First-principles data

transition-state theory on rev-vdW-DF2 on r2SCAN+rVV10 geometries predicts that one CO molecule in normal-density SiO2 continuous random network generated by bond switching (remark: not checked against measurements; the glass is a bond-switching model; uncertain by an order of magnitude or more; a real film may be far more permeable) has a lg P at 25 °C (permeability P in mol/(m·s·Pa), dilute permeant, median over 5 cells) of -29.5, a lg P at 200 °C (permeability P in mol/(m·s·Pa), dilute permeant, median over 5 cells) of -24.4, a lg P at 400 °C (permeability P in mol/(m·s·Pa), dilute permeant, median over 5 cells) of -21.7 and a lg P at 900 °C (permeability P in mol/(m·s·Pa), dilute permeant, median over 5 cells) of -18.9.